Mg2SnGeO6 (R3), +2% uniaxial deformation along [11-20] by GGA-PBE => average Poisson strain -0.530 %
lead scandium niobium oxide Pb2ScNbO6 (P4/mmm) by r²SCAN => theoretical density 7.982 g/cm³, average distance from each atom to its closest neighbor 2.145 angstrom, a 4.062 angstrom, unit cell dimension c 8.171 angstrom, avg. NN distance at the Pb site (12 neighbors) 2.887 angstrom